First-principles data

1. zinc-blende ZnSe in F-43m, Pb on Zn's site: r²SCAN minimum Pb–Se interatomic distance in charge state +2 2.64 Å, magnitude of the Pb displacement from its lattice site for defect charge +2 0.08 Å